DFT results

C8H14K2O12 [P21/c]; r2SCAN+rVV10; mean electron effective mass 23.00 electron masses
AgF4Mn [I41md]; r2SCAN+U; mean electron effective mass 3.30 electron masses